Formula, Symmetry, Case, Theory, Remark, Result
aqueous half-reaction [Cu(CHO2)(H2O)5]⁺ + e⁻ ⇌ [Cu(CHO2)(H2O)2] + 3 H2O, -, "ligand, in any protonation state: formate", ωB97M-V/C-PCM//B3LYP-D4 with no outer waters and a literature proton hydration energy, the same calculation in ωB97M-V/SMD missed its lab check, standard reduction potential vs. SHE 0.62 V
gaseous IrF3Cl, -, name: chlorotrifluoroiridium, ωB97M-V without VV10//ωB97X-D3(BJ), -, dipole moment 1.48 D
gaseous Ge(allyl)2, -, name: bis(allyl)germanium, ωB97X-D3(BJ), -, ZPE 3.862 eV
wurtzite-type CoO(0001) surface with a bridging OH coverage of 5.7 nm⁻² (model of the native oxide of Co), -, "reaction O-H* + HfCl4 → O-HfCl3* + HCl at a full inhibitor layer of acetic acid (bound by AcOH + OH* → C2H3O2* + H2O; 5.7 per nm²), less one molecule per cell,, 1.40 nm² surface unit cell, gas-phase pressure of 10 Pa", transition-state theory on HSE06-D3(BJ)//r²SCAN+rVV10, "not checked against measurements; from a constrained structure, not a true saddle; the products lie above the transition state; with estimated vibrations", "Arrhenius Ea of the reaction from the adsorbed state at 250 °C 0.94 eV; log10 of the first-order rate constant for reaction of the adsorbed species, in s⁻¹, at 250 °C 4.0; log10 of the reaction probability at 250 °C 0.0"
reaction AlH(Cp)* → Al(Cp)* + H* on Al-terminated RuAl(100), -, -, harmonic transition-state theory on rev-vdW-DF2, this method missed its lab check on barriers, "log10 of the forward rate constant in s⁻¹ at 200 °C 7.6; log10 of the forward rate constant in s⁻¹ at 300 °C 8.6; log10 of the forward rate constant in s⁻¹ at 400 °C 9.4; log₁₀(k_−1/s⁻¹), reverse step, per site with θ = 1 for each reacting adsorbate, T = 300 °C 12.6"
Pt(C2H5)Cl(CO)2···Zn(C2H5)Cl product complex formed by gas-phase ligand exchange between PtCl2(CO)2 and Zn(C2H5)2, -, multiplicity: singlet, ωB97X-D3(BJ), -, r(Zn–Cl) for the bond made in the reaction 2.19 Å; Mayer bond order of the Zn–Cl bond formed in the reaction 0.83
"β-Ga2O3(001) slab in vacuum (2 cation layers, bulk space group C2/m)", -, "Miller indices referred to a 12.2 × 3.0 × 5.8 Å cell, clean surface", r²SCAN+rVV10, "not checked against measurements; the film left that phase as it relaxed, and what it became depends on the search", cation Bader charge averaged over cation layer 1 on both sides (layer 1 = outermost) 1.91 e
gas-phase dissociative ionization e⁻ + CH2=C=CH2 → CH2C≡CH + H⁺ + 2 e⁻, -, parent molecule: allene, CCSD(T)//ωB97X-D3(BJ), -, 0 K thermochemical threshold energy 17.45 eV
a-InGaZnO (In:Ga:Zn = 3:2:1), -, metal with the most spin at an O vacancy (charge +1), DFT (r2SCAN), not checked against measurements; a learned potential made the glass; this method's Ga and In couplings were 30 to 70% too small in two measured radicals; the isotropic part lacks core polarization; such forms are almost never the stable ones; most sites may ionize in a larger cell, "isotropic ¹¹⁵In hyperfine coupling (mean over 8 sites where that is In) 2802 MHz; ¹¹⁵In contact hyperfine constant (min over sites where that atom is In, N = 8) 1672 MHz; isotropic hyperfine coupling constant (hfcc) of indium-115, maximum for the 8 sites in which that atom is indium 4391 MHz; scatter (1σ) of the isotropic ¹¹⁵In hyperfine coupling (over 8 sites where that is In) 863 MHz; isotropic ¹¹⁵In hyperfine coupling (mean over the 5 sites where it's bonded to 4 O) 2718 MHz; isotropic ¹¹⁵In hyperfine coupling (mean over the 3 sites where it's bonded to 5 O) 2942 MHz"
gas-phase ion-pair formation e⁻ + AsH2(NEtMe) → AsH(NEtMe)⁺ + H⁻ + e⁻, -, -, PBE0-D3(BJ)//ωB97X-D3(BJ), not checked against measurements, 0 K thermochemical threshold energy 8.83 eV
a-InGaZnO (In:Ga:Zn = 4:2:3), -, "O atom (bonded to 1 In, 1 Ga and 1 Zn; 3.58 Å from the defect) at an O vacancy (charge 0; the missing O was bonded to 2 In and 2 Zn; nearest metals In at 1.7 Å, In at 2.2 Å, Zn at 2.2 Å, Zn at 2.6 Å and In at 3.4 Å)", DFT (r2SCAN), not checked against measurements; a learned potential made the glass; with the core hole its sign may differ, "initial-state chemical shift of the O 1s binding energy from its mean in the defect-free film -0.28 eV; ΔEB(O 1s, initial state) with respect to the same site in the defect-free cell -0.31 eV"
TaC, Fm-3m, "cleavage on the (110) plane, with a stepped cut in a cell of 4.46 × 6.31 Å", RPBE on rescaled r²SCAN geometries, not checked against measurements; may be of another magnetic state; may depend on the slab's thickness, ideal work of separation to form two relaxed surfaces in the most favorable configuration found with r2SCAN 4.26 J m-2
hexagonal ZnO (P63mc) with F substituting for 2.78% of the O atoms (1.2×10²¹ cm⁻³), -, "periodic neutral impurities, r2SCAN lattice of the undoped host, spin-orbit coupling neglected", TASK on r²SCAN geometries, the same calculation in HSE06 missed its lab check, calculated doping-induced band gap change between the host-like band edges -0.097 eV
the gas-phase ion-pair formation e⁻ + YEtCl2 → YCl2⁻ + C2H5⁺ + e⁻, -, -, PBE0-D3(BJ)//ωB97X-D3(BJ), not checked against measurements, 0 K thermochemical threshold energy 9.51 eV
amorphous In-Zn mixed oxide with a molar In-to-Zn ratio of 1:1, -, "O atom (neighbours In at 2.09 Å (which has 6 O), In at 2.14 Å (6 O), In at 2.23 Å (5 O); 2.82 Å from the defect) at interstitial H (charge -1; as H on metal; nearest metals Zn at 1.7 Å, In at 1.9 Å, Zn at 2.5 Å, Zn at 3.2 Å and In at 3.3 Å)", DFT (r2SCAN), "not checked against measurements; a learned potential made the glass; usually not the lowest form at this charge; without the cell's charged background, about 0.2 eV higher per unit of positive charge; with the core hole its sign may differ", "initial-state chemical shift of the O 1s binding energy from its mean in the defect-free film -0.68 eV; ΔEB(O 1s, initial state) with respect to the same site in the defect-free cell -0.69 eV"
body-centered cubic Mo, -, "W-vacancy complex (V_Mo–W_Mo), in the energetically most favorable arrangement on its migration route", RPBE, a rival form or path lies close; the same calculation in PBEsol missed its lab check, "lowest principal elastic dipole moment (positive sign: defect expands the lattice) -8.2 eV; middle principal value of the elastic dipole tensor Pij (positive = expands the crystal) -8.2 eV; highest principal component of the elastic dipole tensor, P_max (positive for expansion of the host) -8.1 eV"
"NH2/NH-terminated β-Si3N4(0001) (6.0 NH2 nm⁻², 6.0 NH nm⁻²)", -, "band of the antisymmetric Mo-F stretch of F bonded to Mo (mixed with the wag of NH2 bonded to Si; motion of the slab's own bonds; 5 modes per cell) at the reacting site before the step N-MoF5* + NH3 → N-MoF4(NH2)* + HF (earlier: MoF6 binds at N-H and loses F as HF; one surface proton had also moved), computational cell 1.5 nm² in area", rev-vdW-DF2, "such values missed their lab check in r2SCAN+rVV10; less sure, as it couples to atoms that were held", intensity-weighted average harmonic wavenumber 534 cm^-1
the gas-phase dissociative ionization e⁻ + AlH3(PH3) → AlH2(PH3)⁺ + H + 2 e⁻, -, -, r²SCAN-D4//ωB97X-D3(BJ), not checked against measurements, 0 K thermochemical threshold energy 9.48 eV
"Ge(100)-(2×1), with one H on each dimer atom", -, "reaction Ge2H6 → GeH3* + GeH3*, 1.28 nm² cell", r²SCAN+rVV10, not checked against measurements, energy of the adsorbed products relative to the separated reactants -0.28 eV
otherwise clean Si(001)-2×1, -, "reaction H* + Br* → HBr(g) (recombinative desorption) at the two atoms of one dimer (Si-H and Ge-Br), 2.36 nm² cell", r²SCAN+rVV10, not checked against measurements, reaction energy ΔEr to the isolated products 2.50 eV
single P dopant replacing a host atom 2.2 Å under the W(110) surface, -, -, BEEF-vdW on rescaled rev-vdW-DF2 geometries, the same calculation in rev-vdW-DF2 missed its lab check on pure metals, formation energy of substitutional P at the W site relative to PH3(g) − 3/2 H2(g) and W(s) 1.37 eV; segregation energy ΔE_seg referenced to a like site 4.4 Å beneath the surface (negative values favour this site) 0.18 eV
Si, Fd-3m, "ordered alloy with Sb on 1 of 16 Si sites, neutral Si15Sb cell of symmetry F-43m, in shear on (111) along [11-2], other stresses relaxed", DFT (r2SCAN), -, separation of the neighboring silicon atoms pulled apart most when sheared to 0% strain 2.369 Å; separation of the neighboring silicon atoms pulled apart most when sheared to 1.4% strain 2.370 Å; separation of the neighboring silicon atoms pulled apart most when sheared to 3.5% strain 2.371 Å; separation of the neighboring silicon atoms pulled apart most when sheared to 7% strain 2.376 Å; separation of the neighboring silicon atoms pulled apart most when sheared to 10.5% strain 2.382 Å; separation of the neighboring silicon atoms pulled apart most when sheared to 14% strain 2.389 Å
TiN(100) (bare) versus OH-terminated a-SiO2 at 4.1 per nm², -, "initial uptake of RuO4 after the inhibitor isopropanol (100 Pa; a full layer wherever it stays), precursor pressure of 10 Pa", transition-state theory on optB88-vdW//r²SCAN+rVV10 (no better than guessing on published processes), "r2SCAN+rVV10 missed its lab check on sticking probabilities; first steps on ideal surfaces, not a film's selectivity; one patch of a glass that a learned potential made; the limits are for a further step that takes 1 s or no time; the slab has a lower form; this approach missed its lab check on selectivity; uptake on SiO2 is rough; uptake on TiN(100) is rough", "lower limit of log10 of the uptake rate on TiN(100) over that on SiO2 at 150 °C 10.1; lower limit of log10 of the uptake rate on TiN(100) over that on SiO2 at 250 °C 9.0; lower limit of log10 of the uptake rate on TiN(100) over that on SiO2 at 350 °C 8.2; upper estimate of the log10 relative uptake rate, TiN (100) versus SiO2, at 150 °C 22.2; upper estimate of the log10 relative uptake rate, TiN (100) versus SiO2, at 250 °C 21.1; upper estimate of the log10 relative uptake rate, TiN (100) versus SiO2, at 350 °C 20.3"
"hexagonal Al0.67Sc0.33N (layered, basal planes fixed flat) with 18.8% Zn cation-site occupancy and a compensating N-site vacancy fraction of 6.25%", -, "zero pressure, one Al23Sc16Zn9N45 SQS", DFT (LDA), not checked against measurements, E − Ewz -6.7 meV per formula unit